Calculated properties

With r²SCAN ΔSCF on r²SCAN+rVV10 geometries, we obtain for a Mg atom (bonded to 3 C, and to 3 Co of the surface) of intact adsorbed MgCp2 on clean (0001) surface of cobalt (coverage 1.19 × 10¹⁴ cm⁻²) (remark: its lab check passed, but had no case like this; partly dissociated, with a bond stretched by over 18%; its calibration, in a metal, may not carry over; at best metastable, as a reacted form is lower) a Mg 2p3/2 binding energy (referenced to the Fermi level, calibrated to one measured line) of 50.14 eV.